According to PET-OMat-S (machine-learned potential), ordered Mg<sub>0.75</sub>Zn<sub>0.25</sub>O (No. 44) has a mean lattice thermal conductivity at 300 K of 19.95 W/(m K) and a mean lattice thermal conductivity at 300 K with a single isotope of each element of 20.57 W/(m K).
According to evGW0@r²SCAN, spinel CdAl2O4 (Fd-3m) (+1.5% shear strain between [110] and [001]) has a calculated band gap of 5.11 eV.
According to AM05, Zr2MgIn (Cmmm) has a density of states within about 0.2 eV of the Fermi level of 0.811 states/eV per atom and a mean Fermi velocity of 3.332 10⁵ m/s.
According to r²SCAN0, Al<sub>2</sub>NP (No. 160) (at 2.5 GPa) has a volume of 14.5 Å³/atom.
According to r²SCAN, Ba<sub>2</sub>CN<sub>2</sub>Br<sub>2</sub> (No. 12) has a mean electronic relative permittivity of 3.188 and a long-wavelength refractive index (mean over directions) of 1.785.
According to HSE, MgTi<sub>2</sub>LaC (No. 123) has an elastic constant C44 of 36.55 GPa, a Poisson's ratio (Hill average) of 0.276, a longitudinal speed of sound in a polycrystal of 5.904 km/s, a transverse speed of sound in a polycrystal of 3.286 km/s and an elastic Debye temperature of 404.9 K.
At the BEEF-vdW level, ZnAgPd<sub>2</sub> (No. 225) (at 16 GPa) shows a volume of 14.4 Å³/atom.
According to rVV10, 2H-NbSe<sub>2</sub> (No. 194) has a lowest optical phonon at the zone centre (negative if imaginary) of 16.26 cm⁻¹.
According to GAM, Ba3Sc4O9 (R3) (on the lattice of Ba3Y4O9) has a calculated smallest direct gap of 3.538 eV.
At the HSE level, SrSn5 (P6/mmm) (remark: doubtful: it includes the strain energy of another functional's geometry) shows an energy of formation of -0.20 eV/atom.
At the GGA-PBEsol level, rutile PbO<sub>2</sub> (+1.5% uniaxial strain along [100], other dimensions held) shows an energy relative to the unstrained cell of 1.373 meV/atom and a uniaxial stress, positive in tension of 2.049 GPa.
According to r²SCAN, ferroelectric LiTaO3 (R3c) (-3% uniaxial strain along [0001]) has an energy relative to the unstrained cell of 7.072 meV/atom and a uniaxial stress, positive in tension of -7.097 GPa.
At the rigid-ion Morse (force field) level, ordered Mg<sub>0.2</sub>Zn<sub>0.8</sub>O (No. 12) shows a lowest optical phonon at the zone centre (negative if imaginary) of 147.2 cm⁻¹.
At the r²SCAN level, SrPtWO6 (P312) (on the lattice of BaPtWO6) shows a lowest optical phonon at the zone centre (negative if imaginary) of 83.21 cm⁻¹, a mean electronic relative permittivity of 4.616, a long-wavelength refractive index (mean over directions) of 2.148 and a birefringence (extraordinary less ordinary index) of -0.575.
At the r²SCAN+D3(BJ) level, MgNb2O2F8 (C2/m) shows an energy of formation of -3.33 eV/atom.
According to HSE, Ta4Pd (I4/mmm) has a volume of 17.4 Å³/atom.
According to HSE, TiSc<sub>4</sub>Mg<sub>3</sub> (No. 123) has a density of states within about 0.2 eV of the Fermi level of 0.574 states/eV per atom.
At the HSE06+D3 level, LaPtI (P-3m1) shows a calculated smallest direct gap of 1.568 eV.
According to HISS, CuLiFrPo<sub>2</sub> (No. 119) has a density of states within about 0.4 eV of the Fermi level of 0.338 states/eV per atom.
At the PET-OMAD-S (machine-learned potential) level, Cu<sub>2</sub>Ni (No. 139) (-1.6% uniaxial strain along [110]) shows an energy relative to the unstrained cell of 0.728 meV/atom and a uniaxial stress, positive in tension of -1.297 GPa.
According to GGA-PBEsol, WPtNi (P4/nmm) has a lowest optical phonon at the zone centre (negative if imaginary) of 53.37 cm⁻¹.
At the LDA level, PbCdSn2Te4 (P2/m) shows an energy of formation of -0.27 eV/atom.
At the MACE-MPA-0+D3(BJ) (machine-learned potential) level, NbGaBa<sub>2</sub>O<sub>6</sub> (No. 225) shows a volume of 13.3 Å³/atom.
According to rSCAN, Li<sub>2</sub>RbCsBrCl<sub>3</sub> (No. 8) (remark: doubtful: it includes the strain energy of another functional's geometry) has an energy of mixing from CsRbLi2Br4 and CsRbLi2Cl4 in the Amm2 structure of 10.21 meV/atom.